DFT results

formula, symmetry, case, theory, remark, result
Na2Ba3Ca5B6N12, P-1, -, r2SCAN, -, total magnetic moment per atom 0.00 Bohr magnetons per atom
Mg2HfZr4TiN8, C2/m, -, r2SCAN, -, rigidity modulus 180 GPa; Young modulus 434 GPa
HgSn13Se26, R-3, -, r2SCAN+rVV10, -, total magnetic moment per atom 0.00 Bohr magnetons per atom
A15 Mo3Ir, -, slab: large, RPBE, −0.25 eV on another face, RPBE adsorption energy of N relative to that of O -0.02 eV
HgBe2Te3, Cmc2_1, H in an interstitial position (H(i)), "r2SCAN+rVV10, against HSE06's band edges", -, "donor level below the CBM 1.45 eV; acceptor level position above E_v 0.36 eV; min(E_T − E_V, E_C − E_T) for the deepest defect level 0.36 eV; formation energy of interstitial H⁺ with the Fermi level at the valence band maximum 1.39 eV"
Sr16Ca7AlTaW7O48, P1, -, r2SCANh, -, E_form -3.06 eV per atom
Li3YN2, P-3m1, -, r2SCAN, -, rigidity modulus 98 GPa; Young modulus 229 GPa
Cu14Hg6CdIn13BS35, P1, -, r2SCANh, -, atomic volume 21.6 Å³/atom